Computed values

Formula, Space group, System, Functional, Remark, Result
"Al-doped, O-deficient tetragonal ZrO₂ (P42/nmc) with Al on 6.25% of cation sites and compensating vacancies on 1.56% of O sites", -, "epitaxial constraint: polar phase (111), biaxial strain +2%, orientation of lowest energy for this phase, 1 SQS, Zr₃₀Al₂O₆₃", LDA, "the same calculation in r2SCAN+rVV10 missed its lab check; the polar phase is strongly distorted; the tetragonal cell is distorted, and is tetragonal only on average", energy relative to the polar Pca21 film -3.6 meV per formula unit
gaseous AlMe2, -, name: dimethylaluminium, PBE0-D3(BJ)//ωB97X-D3(BJ), -, adiabatic ionization energy 6.20 eV
parallel-plate capacitor of wurtzite-type Al₀.₈₆Sc₀.₁₄N(0001) with both Mo(111) plates grounded, -, "t = 8 cation layers, ordered zigzag chains of minority cations, bcc Mo strained to film, monodomain, abrupt interfaces", PBEsol on r2SCAN+rVV10 geometries, not checked against measurements; the electrode is strained by up to 5.8%, out-of-plane electric field in the film (negative if it opposes the polarization) -1.4 MV/cm
elementary reaction Si₃H₈* → SiH₃SiHSiH₃* + H* on Si-terminated MoSi₂(112) (tetragonal phase) at a preadsorbed Si coverage of 16.9 nm⁻², -, lateral cell area: 1.24 nm², optB88-vdW//rev-vdW-DF2, the same calculation in rev-vdW-DF2 missed its lab check on clean surfaces' barriers; the layer has a lower arrangement that the search missed; the surface itself rearranges; counts from the reactant's rearranged layer, energy of the transition state relative to the gas-phase reactant -0.32 eV
ScF3(100) at its fivefold site, -, "reaction ScBr* + F* + HBr(g) → ScBr2* + HF(g) at a top Sc atom (originally bonded to 5 F), 1.62 nm² cell", rev-vdW-DF2//r2SCAN+rVV10, not checked against measurements; a state may be metastable, reaction energy of the ligand's uptake 0.22 eV
amorphous oxide of Ga and Zn in the atomic ratio 2:1, -, "O atom (bonded to 3 Ga; 2.59 Å from the defect) at an O vacancy (charge +2; the missing O was bonded to 3 Ga; nearest metals Ga at 2.2 Å, Ga at 2.2 Å, Ga at 2.8 Å, Ga at 3.3 Å and Zn at 3.4 Å)", HSE06 on r2SCAN geometries, such values missed their lab check; a learned potential made the glass; includes a lasting rearrangement of the glass, quadrupole coupling C_Q of ¹⁷O 6.72 MHz
orthorhombic Al₃Ni, Pnma, -, RPBE, not checked against measurements, Schottky defect formation energy per formula unit (defects far apart) 5.04 eV; antisite pair formation energy (defects far apart) 2.43 eV; Al Frenkel pair formation energy (defects far apart) 3.57 eV; Ni Frenkel pair formation energy (defects far apart) 2.06 eV
gas-phase reaction CH3CH(OH)CH2NCH2 → CH3CHCHNCH2 + H2O, -, -, PBE0-D3(BJ), the same calculation in ωB97M-V missed its lab check on main-group barriers, activation enthalpy at 298 K (one step) 247.2 kJ/mol; activation entropy at 298 K and 1 bar (one step) 3 J/(mol K)